DFT results

r2SCAN meta-GGA predicts that monoclinic yttrium disulfide (YS2) (No. 12) has a formation energy of -2.04 eV per atom.
DFT (PBEsol) predicts that neutral titanium on the scandium site (Ti_Sc) in tetragonal ScTi2Al4 (No. 139) (28 atoms/cell) has a density of states within about 0.4 eV of the Fermi level of 0.894 states/eV per atom.
MACE-MPA-0 (machine-learned potential) predicts that tetragonal ordered HfTaTe0.25Se0.75 (No. 107) (remark: doubtful: it includes the strain energy of another functional's geometry) has an energy of mixing from HfTaSe and HfTaTe in the P4/nmm structure of 5.928 meV/atom.
r²SCAN+SOC predicts that a neutral Sn vacancy (site 5 of 5) in Sn5Ge2Si9 (P1) (32-atom cell) has a theoretical gap between filled and empty levels of 0.000 eV.
HSE06 hybrid DFT gives monoclinic Mg3Cd2HgTe6 (No. 8) a volume of 34.5 Å³ per atom.
MACE-MPA-0 (machine-learned potential) predicts that TiHf2NbO8 (Cmmm) has a volume of 12.2 Å³ per atom.
PBEsol+DMFT gives triclinic HfNbSeSTe2 (No. 1) a largest lasting moment of a d shell in the paramagnet of 0.284 μB, a largest instantaneous moment of a d shell of 1.747 μB and a mass enhancement of the quasiparticles of 1.147.
DFT (PBEsol) predicts that the tetragonal NpPd2Si2(100) surface (No. 139) (6.0 Å thick layer) (remark: not the ground state) has a mean distance to the nearest neighbour of 2.507 Å, a distance between the film's outermost nuclei of 4.188 Å and a shortest distance between two atoms of 2.366 Å.
DFT-LDA gives the rhombohedral SrHfP2(11-20) surface (No. 160) (7.6 Å thick layer) an ionization potential of 3.44 eV.
HSE06 hybrid DFT gives a neutral oxygen interstitial (O_i) in monoclinic Hf8CN5 (No. 8) (28 atoms per supercell, pure elements as reference) (remark: doubtful: it includes the strain energy of another functional's geometry) a formation energy of -4.90 eV.
r²SCAN-L gives orthorhombic Ta2Ge (No. 62) a density of states within about 0.4 eV of the Fermi level of 0.379 states/eV per atom.
PET-OMat-S+D3(BJ) (machine-learned potential) gives lead substituting for silicon (Pb_Si) (site 2 of 4) in triclinic RuSi4P4 (No. 1) (1/16 substitution) a substitution energy of 1.96 eV.
DFT (PBEsol) gives the cubic Mg2Sc6O(111) surface (No. 225) (10.4 Å thick layer) a work function of 3.89 eV.
r2SCAN meta-GGA gives selenium substituting for bromine (Se_Br) in a sheet of ordered ScOCl0.5Br0.5 (1/4 substitution) a net spin moment of the cell of 1 μB and a largest spin moment on one atom of 0.654 μB.
SG4 predicts that lanthanum substituting for strontium (La_Sr) in trigonal SrAgCu2Sb2 (No. 164) (1/4 substitution) has a substitution energy of -0.75 eV.
DFT (PBEsol) gives Fe9Al2Ga (Immm) an energy of mixing from Fe3Ga and Fe3Al in the Fm-3m structure of -1.502 meV/atom, a Poisson's ratio (Hill average) of 0.313, a longitudinal speed of sound in a polycrystal of 6.319 km/s, a transverse speed of sound in a polycrystal of 3.295 km/s and an elastic Debye temperature of 488.4 K.
HSE06 hybrid DFT gives lead substituting for aluminum (Pb_Al) (site 1 of 7) in monoclinic Al7P5Sb2 (No. 8) (1/21 substitution) (remark: doubtful) a net spin moment of the cell of 1 μB.
r2SCAN meta-GGA predicts that the tetragonal TaRh(101) surface (No. 123) (9.1 Å thick layer) (remark: doubtful: the cells may differ in a second way, such as a distortion that only some of them made, so their differences needn't come from the stated change) has a surface energy of 2.50 J/m².
DFT-LDA gives a sheet of Hf2SnSe5Te (Cm) (2 layers) a density of states within about 0.2 eV of the Fermi level of 0.195 states/eV per atom.
DFT (PBEsol) predicts that a neutral arsenic-site vacancy (V_As) (site 1 of 4) in tetragonal Ga5Al2As7 (No. 119) (28 atoms/cell) has a theoretical gap between filled and empty levels of 0.000 eV.
DFT (PBEsol) gives a (100) slab of tetragonal plutonium oxychloride (PuOCl) (No. 129) (3.9 Å thick layer) (remark: doubtful) a theoretical band gap of 0.00 eV.
r2SCAN meta-GGA predicts that a (010) slab of SrAg2In5 (slab thickness of about 12 Å, indexed in the ordered cell, In atoms nearest the surface replaced with Tl) has a work function of 3.76 eV.
r2SCAN meta-GGA gives monoclinic FePdPt3 (No. 8) a mean distance from Pt to its 12 nearest neighbours of 2.755 Å and a mean distance from Pd to its 12 nearest neighbours of 2.756 Å.
r2SCAN meta-GGA gives the hexagonal ZrPdAg(11-20) surface (No. 194) (7.1 Å thick layer) a mean distance to the nearest neighbour of 2.714 Å, a distance between the film's outermost nuclei of 4.699 Å and a shortest distance between two atoms of 2.682 Å.
r2SCAN meta-GGA gives the monoclinic CsCo3O6(100) surface (No. 12) (9.4 Å thick layer) an ionization potential of 5.48 eV.
SevenNet-0 (machine-learned potential) predicts that gallium substituting for arsenic (Ga_As) (8-fold site) in tetragonal V3As2 (No. 83) (1/16 substitution) has a substitution energy of 0.47 eV.
DFT (PBEsol) predicts that Hf2ZrRu3Co3Al3 (Imm2) has a formation energy of -0.65 eV per atom.
TASK gives arsenic substituting for sulfur (As_S) (site 1 of 2) in hexagonal zirconium(IV) sulfide (ZrS2) (No. 186) (1/16 substitution) (remark: doubtful) a net spin moment of the cell of 0.999 μB.
r²SCAN+rVV10 predicts that neutral molybdenum on the phosphorus site (Mo_P) in hexagonal CoMoP2 (No. 194) (32 atoms per supercell, pure elements as reference) has a formation energy of 3.49 eV.
DFT-LDA predicts that a neutral Ni-on-Sb antisite (site 2 of 3) in Nb3Ni5Sb5 (C2) (26-atom cell, from the pure elements) (remark: doubtful: it includes the strain energy of another functional's geometry) has a formation energy of 3.99 eV.
r2SCAN meta-GGA predicts that Ga substituting for Si (10-fold site) in Y5Si3 (Fmmm) (1 in 12) has a density of states within about 0.4 eV of the Fermi level of 0.973 states/eV per atom.
DFT-LDA predicts that the orthorhombic InNiO3(001) surface (No. 62) (5.1 Å thick layer) (remark: doubtful: it includes the strain energy of another functional's geometry) has a surface energy of 1.62 J/m².